{"compound": "O-bound H⁺ at the 180° DW on (010) in o-HfO₂ (Pca2_1)", "system": "Pbca-like boundary, tetragonal distortion in antiphase, polar layers in registry, net defect charge +1 e, at reduced coordinates (0.25, 0.75, 0.25) of the nonpolar parent phase, 3-fold O site, one defect every 53 Å² of boundary", "method": "r2SCAN on r2SCAN+rVV10 geometries", "remark": "not checked against measurements; uncorrected for its images' field, which can attract the wall", "binding energy to the wall (positive if they attract) [eV]": 0.014, "size of its energy difference between the two domains [eV]": 0.003}
{"compound": "missing O atom at the (010) 180° domain wall of ferroelectric orthorhombic Hf₀.₅Zr₀.₅O₂ (space group Pca2₁)", "system": "with the tetragonal pattern reversed and the polar layers in register, which is locally Pbca, cations ordered in planes that alternate along c, charge +1, defect at (0.25, 0.25, 0.25) of the non-polar parent's cell, 4-fold O site, one defect per 53 Å² of wall", "method": "PBEsol on r2SCAN+rVV10 geometries", "remark": "not checked against measurements; uncorrected for its images' field, which can attract the wall", "binding energy to the wall (positive if they attract) [eV]": -0.001, "size of its energy difference between the two domains [eV]": 0.014}
{"compound": "a proton bound to N at the 180° domain wall on (10-10) in wurtzite AlN", "system": "the zigzag inversion boundary IDB*, charge +1, one defect per 93 Å² of wall", "method": "PBEsol on r2SCAN+rVV10 geometries", "remark": "not checked against measurements; the defect partly reverses its neighbours; uncorrected for its images' field, which can attract the wall", "binding energy to the wall (positive if they attract) [eV]": 0.548, "size of its energy difference between the two domains [eV]": 0.000}
{"compound": "a vacancy of O at the 180° domain wall on (010) in polar orthorhombic (Pca21) HfO2", "system": "with the tetragonal pattern kept and the polar layers in register, charge +2, defect at (0.25, 0.75, 0.25) of the non-polar parent's cell, 3-fold O site, one defect per 53 Å² of wall", "method": "PBEsol on r2SCAN+rVV10 geometries", "remark": "not checked against measurements; the wall slides freely from some places; the wall is held partway through a step, so it depends on the defects' spacing; uncorrected for its images' field, which can attract the wall", "binding energy to the wall (positive if they attract) [eV]": 0.526}
{"compound": "Si-for-Hf substitution at the (110)-plane 180° ferroelectric domain wall in o-phase (Pca2_1) HfO₂", "system": "with the tetragonal pattern reversed and the polar layers in register, charge 0, defect at (0, 0, 0) of the non-polar parent's cell, one defect per 73 Å² of wall", "method": "r2SCAN on r2SCAN+rVV10 geometries", "remark": "not checked against measurements; the wall is held partway through a step, so it depends on the defects' spacing", "binding energy to the wall (positive if they attract) [eV]": 0.421}
{"compound": "wurtzite AlN with O replacing N at the 180° domain wall on (101̄0)", "system": "zigzag inversion domain boundary IDB*, -2% biaxial strain in the basal plane, charge state +1, one defect per 92 Å² of wall area", "method": "LDA on r2SCAN+rVV10 geometries", "remark": "not checked against measurements; uncorrected for its images' field, which can attract the wall", "binding energy to the wall (positive if they attract) [eV]": 0.152, "size of its energy difference between the two domains [eV]": 0.000}
{"compound": "Gd-for-Hf substitution at the (100)-plane 180° ferroelectric domain wall in o-phase (Pca2_1) Hf₀.₅Zr₀.₅O₂", "system": "with the tetragonal pattern reversed and the polar layers in register, cations ordered in planes that alternate along c, charge -1, defect at (0, 0, 0) of the non-polar parent's cell, one defect per 51 Å² of wall", "method": "r2SCAN on r2SCAN+rVV10 geometries", "remark": "not checked against measurements; uncorrected for its images' field, which can attract the wall", "binding energy to the wall (positive if they attract) [eV]": 0.177, "size of its energy difference between the two domains [eV]": 0.005}
{"compound": "(Sc_Al, O_N) defect pair at the 180° domain wall parallel to (213̄0) in hexagonal wurtzite AlN", "system": "stepped IDB* (a kink each 2½ cells), propagating through movement of those kinks, net defect charge +1, defect coordinates (0.333, 0.667, 0) and (-0.333, 0.333, 0) referred to the cell of the nonpolar parent phase, one defect in each 123 Å² of wall", "method": "LDA on r2SCAN+rVV10 geometries", "remark": "not checked against measurements; uncorrected for its images' field, which can attract the wall", "binding energy to the wall (positive if they attract) [eV]": 0.227, "size of its energy difference between the two domains [eV]": 0.000}